Computed values

Calculations on the (001) surface of Hf4AuS8 (F-43m) (15.6 Å film) with MS-PBEl yield an electronic density of states near the Fermi level (within about 0.2 eV) of 0.297 states/eV per atom.

Calculations on a (10-10) slab of YZrP2 (R-3m) (6.6 Å film) with PBEsol yield an electronic density of states near the Fermi level (within about 0.2 eV) of 0.711 states/eV per atom.

Calculations on CrTiHfN3 (P3m1) with HSE06 (remark: not the ground state) yield an electronic density of states near the Fermi level (within about 0.2 eV) of 0.222 states/eV per atom, a spin polarization ratio near the Fermi energy of -14.77 % and a maximum site-projected spin moment of 2.338 μB.

With r2SCAN, we obtain for a (100) slab of Mg5Sc3 (I4/mmm) (10.0 Å film) an electronic density of states near the Fermi level (within about 0.2 eV) of 1.079 states/eV per atom.

Calculations on the (100) surface of Ti5MoCu2 (I4/mmm) (11.1 Å film) with LDA yield an electronic density of states near the Fermi level (within about 0.2 eV) of 1.498 states/eV per atom.

Calculations on the (110) surface of Ta5Ru3 (P4/mmm) (9.0 Å film) with r2SCAN yield an electronic density of states near the Fermi level (within about 0.2 eV) of 0.802 states/eV per atom.

Calculations on PdCu3 (I4/mmm) with BLYP yield an electronic density of states near the Fermi level (within about 0.2 eV) of 0.310 states/eV per atom and an average electron speed at the Fermi level of 8.444 10⁵ m/s.

With HISS, we obtain for Ta8Au (I4/mmm) an electronic density of states near the Fermi level (within about 0.2 eV) of 0.551 states/eV per atom.